N₂ on Cl-precovered Ru(0001) (5.9 Cl/nm²) (1.02 nm² cell) was studied in rev-vdW-DF2, where its shortest N–Ru bond length between adsorbate and surface equals 1.98 angstrom and its internal N-N bond length of the adsorbate equals 1.12 angstrom.